Simulation summary

Q: What does PBEsol+D3(BJ) give for the HgZnTe2 (11-20) surface in R3m (9.0 Å thin film)?
A: The CBM depth below vacuum is 4.09 eV.

Task: estimate the DFT-PBE result for the lanthanum copper oxyselenide (100) surface in P4/nmm (4.1 Å thin film).
Answer: CBM depth below vacuum 2.89 eV

Q: What does DFT-HSE06 give for the SnTiO4 (100) surface in I-4m2 (7.8 Å thin film)?
A: The CBM depth below vacuum is 4.06 eV.

Task: estimate the DFT-HSE06 result for a two-dimensional structure of ZrHf3S4Se4 in Pm (1L nanosheet).
Answer: CBM depth below vacuum 4.95 eV